First-principles data

Crystal & Space group & System & Functional & Lowest q = 0 optical phonon frequency ν_opt (minus sign if imaginary) [1/cm] \\
\hline
TiHfSiGe & Pmmm & - & PET-OMAD-S (machine-learned potential) & 69.12 \\
beta-GaNi & - & -3% (110) biaxial strain, out-of-plane dimension fixed & SevenNet-0 (machine-learned potential) & 213.9 \\
Mg-Zr compound MgZr & P-6m2 & - & PET-MAD-S 1.6 (machine-learned potential) & 102.9 \\
Ta-Mo-W compound TaMoW2 & F-43m & cell parameters taken from TaNbW2 & SevenNet-0 (machine-learned potential) & 60.98 \\